{"formula": "chalcopyrite-type CuPN₂", "case": "-3.6% axial strain along [001] at fixed cross-section", "xc": "HSE06", "calculated energy gap [eV]": 3.2}
{"formula": "TiAl3-type Pd₃In", "xc": "HSE06", "calculated energy gap [eV]": 0.0}